With transition-state theory on rev-vdW-DF2//r²SCAN+rVV10, we obtain for the reaction C5H9O2* + H2O → tBuCOOH + OH* at a full inhibitor layer of pivalic acid (bound by tBuCOOH + NH2* → C5H9O2* + NH3; 3.4 per nm²) on a-Si3N4 with 4.3 NH2/nm² and 4.3 NH/nm² (1.16 nm² supercell, gas pressure 10 Pa) (remark: r2SCAN+rVV10 missed its lab check on layers' densities and losses; a higher saddle may lie on the way; its edge-sharing tetrahedra may be unusually reactive; one patch of a glass that a learned potential made; the slab has a lower form) a Arrhenius activation energy of the reaction from the adsorbed state (250 °C) of 0.89 eV, a log10 of the rate constant of the reaction from the adsorbed state in s⁻¹ (250 °C) of 2.7, a log10 of the reverse rate constant in s⁻¹ (250 °C) of -3.2 and a log10 of the reaction probability per collision (250 °C) of -11.3. Calculations on the reaction [C4H9S]* + Hf(NMe2)4 → NMe2* + [C4H9S]Hf(NMe2)3 (Hf(NMe2)4 = tetrakis(dimethylamido)hafnium) at a full inhibitor layer of butanethiol (bound by BuSH → C4H9S* + ½ H2; 6.1 per nm²) on clean Cu(111) (1.48 nm² supercell, gas pressure 10 Pa) with transition-state theory on optB88-vdW//r²SCAN+rVV10 (remark: not checked against measurements; a surface atom is drawn up, over an unknown barrier; an inhibitor lifts off the surface, over an unknown barrier; from a constrained structure, not a true saddle; includes a rearrangement of the surface; the top may be a constrained point on the way into the layer; with estimated vibrations) yield a Arrhenius activation energy of the reaction from the adsorbed state (250 °C) of 2.75 eV, a log10 of the rate constant of the reaction from the adsorbed state in s⁻¹ (250 °C) of -16.6 and a log10 of the reaction probability per collision (250 °C) of -29.9. With transition-state theory on HSE06-D3(BJ)//r²SCAN+rVV10, we obtain for the reaction Ru(C5H5)* + H2 → RuH* + CpH on amorphous SiO2 with 4.1 OH per nm², carrying the product of O-H* + RuCp2 → O-Ru(C5H5)* + CpH (1.45 nm² supercell, gas pressure 10 Pa) (remark: not checked against measurements; a lower path may exist; a structure isn't fully relaxed; one patch of a glass that a learned potential made; the precursor's own reaction is doubtful; the slab has a lower form) a Arrhenius activation energy of the reaction from the adsorbed state (250 °C) of 1.45 eV, a log10 of the rate constant of the reaction from the adsorbed state in s⁻¹ (250 °C) of -1.6, a log10 of the reverse rate constant in s⁻¹ (250 °C) of 5.0 and a log10 of the forward rate per site in s⁻¹, ignoring the reverse reaction (250 °C) of -8.9. Calculations on the reaction [C4H9O3P]H* + RuCp2 → [C4H9O3P]Ru(C5H5)* + CpH (RuCp2 = bis(cyclopentadienyl)ruthenium) at a full inhibitor layer of butylphosphonic acid (bound by BuPO3H2 → PC4H10O3* + ½ H2; 5.6 per nm²), less one molecule per cell, on TiN (100), bare (1.78 nm² supercell, gas pressure 10 Pa) with transition-state theory on r²SCAN+rVV10 (remark: not checked against measurements; with estimated vibrations) yield a Arrhenius activation energy of the reaction from the adsorbed state (250 °C) of 2.74 eV, a log10 of the prefactor of the reaction from the adsorbed state in s⁻¹ (250 °C) of 12.8, a log10 of the rate constant of the reaction from the adsorbed state in s⁻¹ (250 °C) of -13.6, a log10 of the reverse rate constant in s⁻¹ (250 °C) of 12.5 and a log10 of the reaction probability per collision (250 °C) of -25.0. Calculations on the reaction O-H* + MoO2Cl2 → O-MoO2Cl* + HCl at a full inhibitor layer of iodoethane (bound by EtI + H* → C2H5* + HI; 4.5 per nm²), less one molecule per cell, on amorphous Al2O3 surface with an OH density of 7.2 nm⁻² (1.11 nm² supercell, gas pressure 10 Pa) with transition-state theory on rev-vdW-DF2//r²SCAN+rVV10 (remark: not checked against measurements; one patch of a glass that a learned potential made; the slab has a lower form; with estimated vibrations) yield a Arrhenius activation energy of the reaction from the adsorbed state (400 °C) of 0.62 eV, a log10 of the rate constant of the reaction from the adsorbed state in s⁻¹ (400 °C) of 8.4, a log10 of the reverse rate constant in s⁻¹ (400 °C) of 9.8 and a log10 of the reaction probability per collision (400 °C) of -3.3. With transition-state theory on r²SCAN+rVV10, we obtain for the reaction C4H9S* + H2O → BuSH + OH* at a full inhibitor layer of butanethiol (bound by BuSH + OH* → C4H9S* + H2O; 3.3 per nm²) on amorphous HfO2 surface with an OH density of 6.7 nm⁻² (1.19 nm² supercell, gas pressure 10 Pa) (remark: this method missed its lab check on layers' densities and losses; an upper limit; from a constrained structure, not a true saddle; one patch of a glass that a learned potential made; with estimated vibrations) a Arrhenius activation energy of the reaction from the adsorbed state (250 °C) of 0.93 eV, a log10 of the prefactor of the reaction from the adsorbed state in s⁻¹ (250 °C) of 14.9, a log10 of the rate constant of the reaction from the adsorbed state in s⁻¹ (250 °C) of 5.9 and a log10 of the reaction probability per collision (250 °C) of -4.5. With transition-state theory on r²SCAN+rVV10, we obtain for the reaction RuCp2 → C10H9Ru* + H* (by C-H scission; RuCp2 = bis(cyclopentadienyl)ruthenium) at a full inhibitor layer of trimethoxy(propyl)silane (bound by Si(nPr)(OMe)3 → SiC6H15O3* + ½ H2; 1.9 per nm²), less one molecule per cell, on bare Ru(0001) (1.57 nm² cell, gas at 10 Pa) (remark: not checked against measurements; from a constrained structure, not a true saddle; the top may be a constrained point on the way into the layer; with estimated vibrations) a Arrhenius activation energy of the reaction from the adsorbed state (250 °C) of 0.54 eV, a log10 of the prefactor of the reaction from the adsorbed state in s⁻¹ (250 °C) of 12.1, a log10 of the rate constant of the reaction from the adsorbed state in s⁻¹ (250 °C) of 6.9, a log10 of the reverse rate constant in s⁻¹ (250 °C) of -4.2 and a log10 of the reaction probability per collision (250 °C) of -0.6. With transition-state theory on rev-vdW-DF2//r²SCAN+rVV10, we obtain for the reaction O-H* + HfCl4 → O-HfCl3* + HCl at a full inhibitor layer of (dimethylamino)trimethylsilane (bound by SiMe3(NMe2) + H* → SiC3H9* + C2H7N; 2.7 per nm²) on native oxide of molybdenum, modeled as amorphous MoO3 with 4.1 OH per nm² (1.46 nm² supercell, gas pressure 10 Pa) (remark: not checked against measurements; a surface atom is drawn up, over an unknown barrier; from a constrained structure, not a true saddle; one patch of a glass that a learned potential made; the products lie above the transition state; with estimated vibrations) a Arrhenius activation energy of the reaction from the adsorbed state (250 °C) of 0.49 eV, a log10 of the rate constant of the reaction from the adsorbed state in s⁻¹ (250 °C) of 8.4 and a log10 of the reaction probability per collision (250 °C) of -4.4. With transition-state theory on rev-vdW-DF2//r²SCAN+rVV10, we obtain for the reaction Mo(PhEt)2 → Mo(PhEt)* + PhEt (Mo(PhEt)2 = bis(ethylbenzene)molybdenum) on AlN(0001) with 3/4 ML NH2 and 1/4 ML NH3 on the top-layer Al atoms (1.00 nm² supercell, gas pressure 10 Pa) (remark: this method missed its lab check on sticking probabilities; a lower path may exist; from a constrained structure, not a true saddle; the polar slab has an unscreened field; with estimated vibrations) a Arrhenius activation energy of the reaction from the adsorbed state (250 °C) of 1.50 eV and a log10 of the rate constant of the reaction from the adsorbed state in s⁻¹ (250 °C) of -3.3. With transition-state theory on optB88-vdW//r²SCAN+rVV10, we obtain for the reaction Hf(NMe2)4 → C8H23HfN4* + H* (by C-H scission; Hf(NMe2)4 = tetrakis(dimethylamido)hafnium) at a full inhibitor layer of 1-hexyne (bound by BuCCH → C6H9* + ½ H2; 5.4 per nm²), less one molecule per cell, on bare W(110) (1.48 nm² cell, gas at 10 Pa) (remark: not checked against measurements; with estimated vibrations) a Arrhenius activation energy of the reaction from the adsorbed state (250 °C) of 1.55 eV, a log10 of the rate constant of the reaction from the adsorbed state in s⁻¹ (250 °C) of -6.4 and a log10 of the reaction probability per collision (250 °C) of -19.3. Calculations on the reaction O-[C3H9Si]* + MoO2Cl2 → O-MoO2Cl* + [C3H9Si]Cl at a full inhibitor layer of (dimethylamino)trimethylsilane (bound by SiMe3(NMe2) + H* → SiC3H9* + C2H7N; 3.0 per nm²) on hydroxylated m-ZrO2(-111), bridging OH coverage 4.5 nm⁻² (1.33 nm² supercell, gas pressure 10 Pa) with transition-state theory on optB88-vdW//r²SCAN+rVV10 (remark: not checked against measurements; from a constrained structure, not a true saddle; the top may be a constrained point on the way into the layer; with estimated vibrations) yield a Arrhenius activation energy of the reaction from the adsorbed state (400 °C) of 1.01 eV, a log10 of the rate constant of the reaction from the adsorbed state in s⁻¹ (400 °C) of 3.4, a log10 of the reverse rate constant in s⁻¹ (400 °C) of -0.2 and a log10 of the reaction probability per collision (400 °C) of -11.2. Calculations on the reaction O-H* + Ru(tmm)(CO)3 → O-Ru(CO)3(tmm·H)* (Ru(tmm)(CO)3 = tricarbonyl(trimethylenemethane)ruthenium) on amorphous Ta2O5 surface with an OH density of 4.7 nm⁻² (1.27 nm² supercell, gas pressure 10 Pa) with transition-state theory on rev-vdW-DF2//r²SCAN+rVV10 (remark: this method missed its lab check on sticking probabilities; a lower path may exist; one patch of a glass that a learned potential made; the slab has a lower form) yield a Arrhenius activation energy of the reaction from the adsorbed state (250 °C) of 0.96 eV, a log10 of the rate constant of the reaction from the adsorbed state in s⁻¹ (250 °C) of 3.7, a log10 of the reverse rate constant in s⁻¹ (250 °C) of 5.0 and a log10 of the forward rate per site in s⁻¹, ignoring the reverse reaction (250 °C) of -3.5.